Calculated properties

Formula & Space group & System & Theory & Result \\
\hline
Ta2P & Pnma & - & DFT (PBEsol) & electronic density of states near the Fermi level (within about 0.4 eV) 0.563 states/eV per atom \\
AgCdAlTe$_{3}$ & Cm, monoclinic & (001) in-plane biaxial strain of +0.8% & GW (G0W0@HSE06) & calculated E$_{g}$^dir 1.605 eV \\
Pt$_{4}$NiHg & P4/mmm, tetragonal & keeping the Pt$_{4}$NiZn lattice & DFT (r2SCAN) & net spin moment 0.28 μ_B/atom \\
Nb$_{2}$Ru$_{3}$IrCo$_{2}$ & Pmm2, orthorhombic & - & DFT (PBEsol) & mean atomic volume 13.5 A^3/atom \\